Computed values

| crystal | symmetry | system | theory | remark | electron band mass [m_0] |
|---|---|---|---|---|---|
| YPbPI2 | P-6m2 | - | optB88-vdW | - | 1.07 |
| orthorhombic Mo₃Te₈W | Imm2 | -1% [100] uniaxial strain | PBE | doubtful | 0.48 |